Calculated properties

adsorbed cyclo-C(CF3)CHC(CF3)OSiO on the (211) surface of rhodium was studied in RPBE//rev-vdW-DF2 (remark: the same calculation in rev-vdW-DF2 missed its lab check), where its formation energy w.r.t. HF(g), CH4(g), H2O(g), SiH4(g) and H2(g) equals 8.81 eV.

The reaction MoCl5 → MoCl4* + Cl* at a full inhibitor layer of acetic acid (bound by AcOH + OH* → C2H3O2* + H2O; 6.7 per nm²), less one molecule per cell, on non-crystalline HfO2 with 6.7 surface OH groups per square nanometer (10 Pa gas pressure, 1.19 nm² cell) was studied in transition-state theory on HSE06-D3(BJ)//r2SCAN+rVV10 (remark: not checked against measurements; a higher saddle may lie on the way; an unconfirmed saddle; one patch of a glass that a learned potential made; with estimated vibrations), where its log10[k(400 °C)/s⁻¹] for the adsorbed precursor state reacting equals -15.5.

An ordered monolayer of the alkyne C12H5F17 (Si-H* + R-C≡CH → Si-CH=CHR*, R = 1H,1H,2H,2H-perfluorodecyl) on Si(111) surface whose outermost atoms are each bonded to one terminal H was studied in rev-vdW-DF2 (remark: this kind of calculation missed its lab check), where its grafting density giving the lowest per-molecule energy (of 2.23, 2.61 and 3.13) equals 3.13 molecules/nm².

the reaction SiI2N(C(CH3)(NCH3))(CH3)* → Me-amd* + SiI2* on Si-terminated IrSi(011) (axes b < a < c) (Me-amd: N,N'-dimethylacetamidinate) was studied in rev-vdW-DF2 (remark: not checked against measurements), where its reaction energy relative to isolated adsorbed species, without coadsorbate interactions equals -0.40 eV.

Within r2SCAN+rVV10, tetrakis(dimethylamido)hafnium adsorbed on a full inhibitor layer of acetic acid (bound by AcOH → C2H3O2* + ½ H2; 6.7 per nm²) on pristine Cu(111) (surface cell area 1.48 nm²) is found to have a minimum distance between hydrogen atoms of the molecule and hydrogen atoms of the inhibitors of 2.24 Å, a z(Hf, precursor) − z(top heavy atom, undisturbed layer) of 3.9 Å and a net charge of the adsorbed molecule by Bader charge analysis of 0.01 e.

the reaction Ir(Me-amd)(CO)2* → Ir(Me-amd)(CO)* + CO* on Al/Ir-terminated IrAl(110) (Me-amd: N,N'-dimethylacetamidinate) was studied in RPBE//rev-vdW-DF2, where its forward activation barrier from the adsorbed reactant equals 0.01 eV and its transition-state energy referenced to the vapour-phase reactant equals -0.92 eV.

Within B2GP-PLYP-D3(BJ)//ωB97X-D3(BJ), the gas-phase electron-impact dissociative ionization CF3CH2OCF2CHF2 + e⁻ → H⁺ + CHF2CF2OCHCF3 + 2e⁻ (parent molecule: 1,1,2,2-tetrafluoroethyl 2,2,2-trifluoroethyl ether) (remark: this method's mean absolute error is over its lab check's limit) is found to have a 0 K thermochemical threshold energy of 17.75 eV.

Within RPBE, Ta (Im-3m, No. 229) (under uniaxial strain perpendicular to (100), in-plane lattice parameters fixed) is found to have a true stress at 1.2% tensile strain of 2.87 GPa, a true stress at 3% tensile strain of 6.85 GPa, a true stress at 6% tensile strain of 12.6 GPa, a true stress at 9% tensile strain of 17.1 GPa, a true stress at 12% tensile strain of 20.7 GPa and a true stress at 15% tensile strain of 23.7 GPa.

Ni (Fm-3m) (ferromagnetic) was studied in RPBE, where its unrelaxed bulk modulus (homogeneous strain, fixed internal coordinates) equals 175 GPa.

The band of the symmetric Si-H stretch of SiH3 bonded to Si (2 modes per cell) at the reacting site after the step Si2H6(g) → SiH3* + SiH3* (at the two atoms of one dimer (bare Si and bare Si)) on otherwise H-terminated Si0.5Ge0.5(001)-(2×1) (2.5 nm² surface cell) was studied in r2SCAN+rVV10 (remark: the product may have lower forms), where its avg. bond length (stretching bonds) equals 1.486 Å and its Cartesian force constant of the bonded pair projected onto the bond axis equals 16.5 eV/Å².

Within HSE06 on r2SCAN+rVV10 geometries, ZrO2 (polar orthorhombic Pca2₁) doped with Al on 6.25% of the cation sublattice and charge-balanced by vacancies on 1.56% of O sites ((111) film under +1% biaxial strain, one quasirandom Zr30Al2O63 supercell, lowest of the unconstrained polarization-reversal paths found, 32 f.u. reversed) is found to have a calculated band gap (at the transition state) of 5.11 eV.

Within ωB97M-V//ωB97X-D3(BJ), gaseous Fe(CO)2(PH3) (name: dicarbonyl(phosphine)iron) (remark: not checked against measurements; a ground state's spin is unsure) is found to have an IE_ad of 5.91 eV.

Within HSE06 on r2SCAN geometries, In2O3 (Ia-3) doped on O sites at an atomic ratio Cl/(Cl + O) = 4.17% (1.9×10²¹ cm⁻³) (periodic dopants in the neutral charge state, lattice vectors of the r2SCAN-relaxed undoped host, spin-orbit effects omitted) (remark: this method missed its lab check) is found to have an EF relative to the VB edge of 4.213 eV, an optical band gap widening of 1.652 eV, an electron effective mass from the plasma frequency of 0.432 m₀ and an unscreened plasma frequency of 2.47 eV.

polar orthorhombic (Pca21) ZrO2 with Al on 6.25% of the cation sites, Ce on 3.12% of the cation sites and compensating vacancies on 1.56% of the O sites (stress-free, one quasi-random Zr29Al2CeO63 cell, uniform polarization reversal with oxygen crossing the cation planes, through Pbcm) was studied in r2SCAN+rVV10 (remark: not checked against measurements), where its ΔEsw (switching barrier) equals 134.0 meV per formula unit, its E_reversed − E_initial (dopants fixed in place) equals 24.5 meV per formula unit and its c-axis spontaneous polarization, half the polarization change on switching equals 77.7 μC cm⁻².

Within LAK on r2SCAN geometries, an In atom (with a share of the trapped electrons; neighbours O at 2.14 and 2.33 Å; nearest metal Zn at 3.24 Å; 2.86 Å from the defect) at interstitial H (charge -1; as a hydroxyl; nearest metals Ga at 2.3 Å, In at 2.8 Å, In at 2.9 Å, In at 3.2 Å and In at 3.3 Å) in amorphous InGaZnO4 (remark: such values missed their lab check, which had only other elements; a learned potential made the glass; it may ionize in a larger cell; metals trap two of the electrons, and in HSE06 such forms are almost never as stable as charge +1) is found to have a ¹¹⁵In quadrupolar coupling constant C_Q of -364 MHz and a quadrupolar asymmetry parameter ηQ of 0.77.

HfO2 with molybdenum on 12.5% of its cation sites and charge-compensating vacancies on 6.25% of its cation sites, in the polar orthorhombic Pca2_1 phase (unstressed, one Hf26Mo4O64 SQS, uniform polarization inversion, polar → tetragonal → reversed polar) was studied in r2SCAN+rVV10 (remark: the tetragonal structure is distorted), where its average anion displacement during polarization switching, measured against the cations equals 0.444 Å and its Z* of an anion averaged over its travel equals -1.94 e.